First-principles data

ferroelectric o-phase (Pca21) Hf0.5Zr0.5O2 (001) layer between two grounded W (110) contacts, 8 cation planes thick, ordered alloy, bcc W strained to fit the film, abrupt single-domain model, polarization counted from cubic fluorite, with Zr in place of all the outermost cations at its top interface, polarized toward the top interface; PBEsol with a finer k-mesh on r2SCAN+rVV10 geometries (remark: the same calculation in HSE06 missed its lab check); n-type Schottky barrier with polarisation pointing away from the interface: 1.33 eV; φBn at the interface where P points from the film into the electrode: 1.83 eV; hole barrier Φh at the interface with negative bound polarization charge: 2.72 eV; Schottky barrier for holes ΦBp (P toward the contact): 2.22 eV
MoSi2(110)/wz-Al0.86Sc0.14N(0001)/MoSi2(110) stack in short circuit, 8 cation planes thick, ordered alloy with zigzag chains of the rarer cation, tetragonal MoSi2 strained to fit the film, abrupt single-domain model; spin-polarized r2SCAN+rVV10 on geometries relaxed without spin (remark: the same calculation in HSE06 missed its lab check; the electrode is strained by up to 7.5%; an electrode reconstructed); n-type Schottky barrier with polarisation pointing away from the interface: 1.79 eV; φBn at the interface where P points from the film into the electrode: 2.00 eV; hole barrier Φh at the interface with negative bound polarization charge: 2.20 eV; Schottky barrier for holes ΦBp (P toward the contact): 2.00 eV
a shorted capacitor of polar (Pca21) HfO2 (001) between Ti-ended TiN(111) electrodes, 8 cation planes thick, rock-salt TiN strained to fit the film, abrupt single-domain model, polarization counted from cubic fluorite, with 1/2 O removed and 1/2 F added for each outermost cation at its top interface, polarized toward the top interface; LDA on r2SCAN+rVV10 geometries (remark: the same calculation in HSE06 missed its lab check); n-type Schottky barrier with polarisation pointing away from the interface: 0.87 eV; φBn at the interface where P points from the film into the electrode: 0.79 eV; hole barrier Φh at the interface with negative bound polarization charge: 3.42 eV; Schottky barrier for holes ΦBp (P toward the contact): 3.50 eV
a shorted capacitor of wurtzite Zn0.67Mg0.33O (0001) between W(110) electrodes, 8 cation planes thick, ordered alloy with zigzag chains of the rarer cation, bcc W strained to fit the film, single domain; HSE06 band edges on the r2SCAN+rVV10 line-up (remark: this method missed its lab check; the electrode is strained by up to 5.7%; an interface reacted; carriers spilled into the film in r2SCAN+rVV10, so barriers and fields reflect a pinned band edge, not the interface); n-type Schottky barrier with polarisation pointing away from the interface: -0.31 eV; φBn at the interface where P points from the film into the electrode: 0.39 eV; hole barrier Φh at the interface with negative bound polarization charge: 3.75 eV; Schottky barrier for holes ΦBp (P toward the contact): 3.05 eV
tetragonal P4mm KNbO3(001) ferroelectric capacitor with Au(001) electrodes under short-circuit boundary conditions, 16-cation-plane film, NbO2-terminated at the bottom and KO-terminated at the top, Au (fcc) strained to the film in-plane lattice, sharp interfaces, single domain, polarization up, toward the top electrode; r2SCAN+rVV10 (remark: the same calculation in HSE06 missed its lab check; sensitive to the k-mesh; a band edge is near the Fermi level in r2SCAN+rVV10, so carriers may spill into the film); n-type Schottky barrier with polarisation pointing away from the interface: 0.15 eV; φBn at the interface where P points from the film into the electrode: 1.32 eV; hole barrier Φh at the interface with negative bound polarization charge: 1.84 eV; Schottky barrier for holes ΦBp (P toward the contact): 0.67 eV
a shorted capacitor of wurtzite Al0.67Sc0.33N (0001) between Ti-ended TiN(111) electrodes, 8 cation planes thick, ordered alloy with zigzag chains of the rarer cation, rock-salt TiN strained to fit the film, single domain, with Ga in place of all the outermost cations at its top interface, polarized away from the top interface; PBEsol with a finer k-mesh on r2SCAN+rVV10 geometries (remark: the same calculation in HSE06 missed its lab check; the electrode is strained by up to 5.6%; an interface reacted; carriers spilled into the film in r2SCAN+rVV10, so barriers and fields reflect a pinned band edge, not the interface); n-type Schottky barrier with polarisation pointing away from the interface: -0.75 eV; φBn at the interface where P points from the film into the electrode: 1.63 eV; hole barrier Φh at the interface with negative bound polarization charge: 3.86 eV; Schottky barrier for holes ΦBp (P toward the contact): 1.49 eV
polar o-phase (Pca21) Hf0.5Zr0.5O2(001) with CoAl(110) top and bottom contacts shorted together, 8-cation-plane slab with ordered cations, CoAl in the CsCl structure epitaxially strained to the slab, atomically abrupt contacts, no domain walls, zero of polarization at cubic fluorite; LDA on r2SCAN+rVV10 geometries (remark: the same calculation in HSE06 missed its lab check; the electrode is strained by up to 6.9%; sensitive to spin); n-type Schottky barrier with polarisation pointing away from the interface: 0.99 eV; φBn at the interface where P points from the film into the electrode: 2.09 eV; Schottky barrier for holes ΦBp (P toward the contact): 1.92 eV
short-circuited RhAl(001)/Ga0.67Sc0.33N(0001)/RhAl(001) capacitor with a wurtzite film and Al-terminated electrodes, 8 cation layers thick, ordered alloy with zigzag minority-cation chains, CsCl-type RhAl strained to match the film, abrupt interfaces, single domain; r2SCAN+rVV10 (remark: the same calculation in HSE06 missed its lab check); n-type Schottky barrier with polarisation pointing away from the interface: 0.64 eV; φBn at the interface where P points from the film into the electrode: 1.91 eV; hole barrier Φh at the interface with negative bound polarization charge: 2.85 eV; Schottky barrier for holes ΦBp (P toward the contact): 1.58 eV